Calculated properties

formula; system; theory; remark; C_Q (e²qQ/h) of ⁷¹Ga [MHz]
amorphous In-Ga-Zn-O (In:Ga:Zn = 1:3:6); Ga atom (bonded to 4 O at 1.83 to 1.86 Å), sample 4, generated by quenching, no defect introduced; HSE06 on r2SCAN geometries; "such values missed their lab check; a learned potential made the glass"; 18.5
amorphous In-Ga-Zn oxide (In:Ga:Zn = 1:4:1); Ga atom (bonded to 4 O at 1.80 to 1.87 Å) (the higher in coupling of 2 such), defect-free, quenched sample 2; r2SCAN with semicore states; "such values missed their lab check; a learned potential made the glass"; 18.2
InGaZnO4 (amorphous); "Ga atom (bonded to 4 O; 3.28 Å from the defect) at an O vacancy holding one H (charge -1; as H on metal; the missing O was bonded to 3 In and 1 Ga; nearest metals Ga at 1.5 Å, Zn at 1.9 Å, Ga at 2.2 Å, Zn at 3.2 Å and Ga at 3.3 Å)"; LAK on r2SCAN geometries; "such values missed their lab check; a learned potential made the glass; metals trap two of the electrons, and in HSE06 such forms are almost never as stable as charge +1"; 11.7
amorphous In-Ga mixed oxide with a molar In-to-Ga ratio of 1:1; "Ga atom (bonded to 4 O; 2.63 Å from the defect) at an O vacancy holding one H (charge -1; as H on metal; the missing O was bonded to 3 In; nearest metals In at 1.7 Å, In at 1.9 Å, In at 2.4 Å, Ga at 3.4 Å and In at 3.4 Å)"; HSE06 on r2SCAN geometries; "such values missed their lab check; a learned potential made the glass; metals trap two of the electrons, and in HSE06 such forms are almost never as stable as charge +1"; -17.1